First-principles data

| crystal | symmetry | system | functional | remark | result |
|---|---|---|---|---|---|
| *Al(CH<sub>3</sub>)<sub>2</sub>Cl + *TaI<sub>5</sub> → *Al(CH<sub>3</sub>)<sub>2</sub>ClI + *TaI<sub>4</sub> on Al-terminated Al<sub>3</sub>Ta(110) | - | - | harmonic transition-state theory on r2SCAN+rVV10//rev-vdW-DF2 | the same calculation in rev-vdW-DF2 missed its lab check on barriers; close to its periodic image, so may depend on the cell's size; further bonds break past the saddle | log10 k<sub>fwd</sub> (s⁻¹ per site, unit coverages) at 200 °C 2.5; log10 k<sub>fwd</sub> (s⁻¹ per site, unit coverages) at 300 °C 4.1; log10 k<sub>fwd</sub> (s⁻¹ per site, unit coverages) at 400 °C 5.2; log10 of the site-normalized backward rate constant in s⁻¹ at unit coverages, 300 °C -3.3 |
| amorphous 1:3:2 indium-gallium-zinc oxide | - | O atom (neighbours Ga at 1.92 Å (which has 4 O), Ga at 1.93 Å (4 O), In at 2.14 Å (5 O); 2.51 Å from the defect) at an O vacancy (charge +2; the missing O was bonded to 1 In and 3 Ga; nearest metals Ga at 2.2 Å, In at 2.3 Å, Ga at 2.5 Å, Ga at 2.6 Å and Ga at 3.0 Å) | HSE06 on r2SCAN geometries | such values missed their lab check; a learned potential made the glass | NQCC C_Q for ¹⁷O 5.66 MHz; asymmetry parameter η of the electric field gradient tensor 0.56 |
| rock-salt ScS | Fm-3m | r2SCAN structure | PBEsol | - | resistivity–mean free path product, constant-λ approximation 8.63 ×10⁻¹⁶ Ω m² |
| gas-phase reaction SnH3Cl → SnH2 + HCl | - | - | transition-state theory on ωB97M(2)//PBE0-D3(BJ) | not checked against measurements | log10 k∞ (s⁻¹) at 200 °C -9.5; log10 k∞ (s⁻¹) at 300 °C -5.4; log10 k∞ (s⁻¹) at 400 °C -2.5 |
| t-Hf<sub>0.5</sub>Zr<sub>0.5</sub>O<sub>2</sub>:Sr (P42/nmc) with 3.12% Sr on the cation sublattice and 1.56% charge-compensating V_O on the O sublattice | - | in-plane lattice fixed to the polar phase's (111) plane at -2% biaxial strain, most stable orientation of this phase, one Zr<sub>16</sub>Hf<sub>15</sub>SrO<sub>63</sub> special quasirandom structure | r2SCAN+rVV10 | not checked against measurements; the tetragonal cell is distorted, and is tetragonal only on average | shortest edge length of the pseudo-cubic unit cell 5.094 Å; intermediate pseudocubic lattice parameter 5.104 Å; longest pseudocubic lattice constant 5.136 Å |
| monoclinic ZrO2 | P21/c | interstitial N, in its lowest form at each charge | DD-r2SCAN | the supercell may bias an open shell's anisotropy; not checked against measurements | lowest diagonal component of the elastic dipole tensor in its principal axes, for charge state +2 and a Fermi level at the valence band edge (positive if it swells the crystal) 2.3 eV; middle eigenvalue of the elastic dipole tensor, charge state +2, E<sub>F</sub> at the valence band maximum (positive for lattice expansion) 6.2 eV; maximum principal elastic dipole, charge +2, E<sub>F</sub> − E<sub>VBM</sub> = 0 (positive for expansion) 11.2 eV |
| gaseous Rh(MeCp) | - | name: (methylcyclopentadienyl)rhodium | ωB97X-D3(BJ) | - | center-to-ligand d<sub>min</sub>(Rh–C) 2.247 Å; longest center-to-ligand Rh–C distance 2.253 Å |
| reaction HfCl<sub>2</sub>(NH<sub>3</sub>)(g) → HfCl<sub>2</sub>(g) + NH<sub>3</sub>(g) | - | - | PBE0-D3(BJ)//ωB97X-D3(BJ) | not checked against measurements | bond strength (BDE, 0 K) 0.88 eV |
| pristine (100) face of TiN | - | ordered monolayer of the thiol C12H10S (R-SH → RS* + ½ H2, R = biphenyl-4-yl), 3.74 molecules per square nanometre, with 1 in the computational cell | optB88-vdW on rev-vdW-DF2 geometries | not checked against measurements; noisy by about 0.05 eV | work function of the bare surface 3.20 eV |
| underdense amorphous InGaZnO<sub>4</sub> of density 4.75 g/cm³ | - | O atom (bonded to 3 Ga; to 3 Ga and 1 Zn without the defect; 3.82 Å from the defect) at an O vacancy holding one H (charge -1; as H on metal; the missing O was bonded to 2 In and 1 Ga; nearest metals Ga at 1.9 Å, In at 2.0 Å, In at 2.2 Å, Zn at 3.3 Å and Zn at 3.4 Å) | LAK on r2SCAN geometries | such values missed their lab check; a learned potential made the glass; the structure isn't a minimum in HSE06; metals trap two of the electrons, and in HSE06 such forms are almost never as stable as charge +1 | NQCC C_Q for ¹⁷O 5.11 MHz |
| diffusion of the Al vacancy along the Σ9 (221)[1-10] symmetric tilt grain boundary in CsCl-type NiAl | - | - | r2SCAN | not checked against measurements | ΔE<sub>seg</sub> (reference: same defect in bulk NiAl, negative = segregation favored) -0.30 eV |
| reaction Ir(EtCp)(cod)* → Ir(cyclo[CCH2CH2CHCHCH2CH2CH])(EtCp)* + H* on Ir(211) | - | cod: 1,5-cyclooctadiene | optB88-vdW//rev-vdW-DF2 | this method puts whole depositions too far uphill | ΔE of reaction with adsorbates at infinite separation -1.38 eV |
| SiGe (F-43m) at a substitutional B doping level of 8.7×10²⁰ cm⁻³ (Si-site dopant fraction x = 3.7%) | - | neutral dopants arranged periodically in an ordered alloy, fixed undoped r2SCAN cell, without spin-orbit interaction | r2SCAN | not checked against measurements | Ω<sub>cell</sub> × rms hole–dopant matrix element M<sub>kk</sub>′ for k and k′ 0.65 Å⁻¹ apart at 0.43 eV from the band edge 16 eV Å³ |
| amorphous In-Ga oxide (In:Ga = 3:1) | - | O atom (bonded to 3 In and 1 Ga; 3.46 Å from the defect) at interstitial H (charge +1; as a hydroxyl; nearest metals In at 2.6 Å, In at 2.7 Å, In at 2.8 Å, In at 2.9 Å and In at 3.0 Å) | LAK on r2SCAN geometries | such values missed their lab check; a learned potential made the glass; includes a lasting rearrangement of the glass | NQCC C_Q for ¹⁷O 1.66 MHz |
| aqueous conversion of [CoF(H2O)5]²⁺ (octahedral, singlet) to [CoF(H2O)5]²⁺ (octahedral, quintet) | - | - | PBE0-D3(BJ)/SMD//B3LYP-D4 with no outer waters | not checked against measurements | standard Gibbs free energy change at 25 °C -20.4 kJ/mol |
| Ce-doped polar orthorhombic (Pca2_1) HfO<sub>2</sub> with Ce on 12.5% of cation sites, the dopants filling adjacent cation planes normal to the polar phase's c axis in turn | - | σ = 0, Hf<sub>28</sub>Ce<sub>4</sub>O<sub>64</sub> supercell | HSE06 | not checked against measurements | tr(ε<sub>∞</sub>)/3 4.57 |
| amorphous In-Ga-Zn oxide (In:Ga:Zn = 2:1:1) | - | O atom (bonded to 2 In, 1 Ga and 1 Zn at 1.93 to 2.23 Å), defect-free, quenched sample 3 | r2SCAN with semicore states | such values missed their lab check; a learned potential made the glass; the sign means little, as η is near 1 | NQCC C_Q for ¹⁷O -3.66 MHz |
| amorphous ZrF4 | - | reaction Zr(hfac)* + 3 F* → Zr vacancy + ZrF3(hfac)(g) at a top Zr atom (originally bonded to 6 F), 1.39 nm² cell | HSE06-D3(BJ)//r2SCAN+rVV10 | not checked against measurements; one site of one small amorphous model | etch product desorption energy 2.92 eV |
| bare p(2×2) buckled-dimer (100) surface of silicon modified by adding 3.4 HCl per square nanometer | - | recoil ejection of Cl from the surface, single trajectory, topmost Cl bonded to 1 surface Si atom and given 5.032 eV of kinetic energy along the outward normal, 1.18 nm² supercell, T = 0 K | r2SCAN molecular dynamics | - | sphere-integrated magnetic moment on the Cl after 10.18 fs 0.00 Bohr magnetons; sphere-integrated magnetic moment on the Cl after 22.54 fs 0.00 Bohr magnetons; sphere-integrated magnetic moment on the Cl after 37.94 fs 0.00 Bohr magnetons; sphere-integrated magnetic moment on the Cl after 55.54 fs 0.36 Bohr magnetons; sphere-integrated magnetic moment on the Cl after 79.74 fs 0.47 Bohr magnetons; sphere-integrated magnetic moment on the Cl after 108.34 fs 0.49 Bohr magnetons |
| isolated C⁰–Mg⁰ atom pair | - | lowest-energy electronic state found | scalar-relativistic r2SCAN | - | highest occupied molecular orbital energy at a separation of 1.3 Å -4.62 eV; highest occupied molecular orbital energy at a separation of 1.4 Å -4.48 eV; highest occupied molecular orbital energy at a separation of 1.5 Å -4.57 eV; highest occupied molecular orbital energy at a separation of 1.6 Å -4.67 eV; highest occupied molecular orbital energy at a separation of 1.8 Å -4.90 eV; highest occupied molecular orbital energy at a separation of 2 Å -5.15 eV |
| CuAl<sub>2</sub> | No. 140 | free-standing (110) nanofilm (thickness 0.57 nm), 5 atomic layers, Al termination on both faces, as-cut d<sub>12</sub> = 1.35 Å to the subsurface Al layer, ordered F overlayer on the top face, coverage 4.9 atoms nm⁻² | r2SCAN | this method missed its lab check on elements' work functions | (Φ<sub>top</sub> + Φ<sub>bottom</sub>)/2 4.41 eV |
| EtSH adsorbed on Ru(0001), with a quarter layer of O in hcp hollows (2×2) | - | coverage 0.99 per nm², intact | r2SCAN+rVV10 | - | shortest S-Ru bond length between adsorbate and surface 2.39 Å; smallest H-acceptor separation among adsorbate-donated S-H···O hydrogen bonds 2.20 Å; largest Δr(S–C) upon adsorption 0.019 Å |
| amorphous TiO2 with 4.1 OH per nm² | - | H2 adsorbed on a full inhibitor layer of acetic acid (bound by AcOH + OH* → C2H3O2* + H2O; 4.1 per nm²), 1.46 nm² cell | optB88-vdW//r2SCAN+rVV10 | r2SCAN+rVV10 missed its lab check on layers' densities and losses; one patch of a glass that a learned potential made | energy change on adsorption of the intact molecule (negative if bound) -0.11 eV |
| NH<sub>2</sub>/NH-terminated amorphous Si<sub>3</sub>N<sub>4</sub> (4.3 NH<sub>2</sub>/nm², 4.3 NH/nm²) | - | reaction BuNH2 → C4H11N* (in which the surface's N-Si bond parts; BuNH2 = butylamine), A = 1.16 nm² per cell | ωB97M-V//r2SCAN+rVV10 | r2SCAN+rVV10 missed its lab check on barriers; its edge-sharing tetrahedra may be unusually reactive; one patch of a glass that a learned potential made; the slab has a lower form | E<sub>a</sub> from the adsorbed state 1.03 eV; E<sub>TS</sub> − E(separated reactants) 0.11 eV |